crystal, space group, system, method, remark, total magnetic moment per atom [μB/atom], expt.
TiMnFe4, "F-43m, #216", +2.25% shear strain between [001] and [110], r²SCAN, doubtful, 1.90, -
D03 Mn3Ge, -, -, DFT-LDA, -, 0.33, "Mn3Ge (D0_22, I4/mmm): saturation moment per atom = 0.23 μB (298 K, composition Mn3.4Ge)"
TbNiC2, "Amm2, #38", -, MS-B86bl, -, 1.49, -
FeAg8, "I4/mmm, #139", -, PBEsol+SOC, -, 0.33, -
CaCoNiSi2, "I-4, #82", -, TASK, -, 0.08, -
CoPt2Pd2, "I4/mmm, #139", -, DFT-LDA, -, 0.59, -
CaCo3SiGe3O12, "R-3, #148", -, LDA+U, -, 0.45, -
LiLa2FeO6, "R-3, #148", "+1.5% uniaxial strain along [0001], other dimensions held", mBJ, not the ground state, 0.30, -
CeCuPb, "P63/mmc, #194", -, HSE, -, 0.35, -
Pb2VO4, "I4/mmm, #139", -, optB86b-vdW, -, 0.14, -
rocksalt nickel monoxide, -, +1.6% biaxial strain in the (001) plane, GGA-PBEsol, not the ground state; doubtful: two programs disagree under PBEsol, 0.59, -
Mn2MoN, "R-3m, #166", -, N12, not the ground state, 0.66, -
FeVSb2O8F2, "P-1, #2", on the lattice of FeVP2O8F2, GGA-PBEsol, -, 0.21, -
HfMnAuRh, "F-43m, #216", on the lattice of HfMnIrRh, r²SCAN, -, 1.15, -
Ir2CoZn, "C2/m, #12", spins parallel, r²SCAN, -, 0.66, -
U2CoPtGe, Pmc21, -, GGA-PBEsol, -, 0.19, -
VIn4, "Im-3m, #229", -, r²SCAN+SOC, -, 0.20, -
Ni3Ag5, Cmmm, spins alternating (100) planes, r²SCAN, doubtful, 0.00, -
KIn2TiCl6, "R3, #146", -2% uniaxial strain along [1-100], HSE, -, 0.10, -
Ba3ScMn2O9, "P-3m1, #164", -, r²SCAN, not the ground state, 0.47, -
CrMoSi3C5, "R3m, #160", -, GGA-PBEsol, -, 0.20, -
MnScSb2, "P-3m1, #164", -, GGA-PBEsol, -, 0.69, -
MnSn2O2Cl2, "C2/m, #12", spins parallel, HSE, -, 0.71, -
CrO, P42/mmc, -, r²SCAN, -, 0.00, -